Calculated properties

At the DFT-PBEsol level, amorphous Ni3Al (a-Ni3Al) (quenched melt, initial moments set parallel) (remark: a learned potential made the glass) shows a typical spacing between each aluminum atom and the closest other aluminum atom of 2.78 Å, a typical interatomic distance from aluminum to the closest nickel of 2.35 Å and a typical spacing between each nickel atom and the closest other nickel atom of 2.34 Å.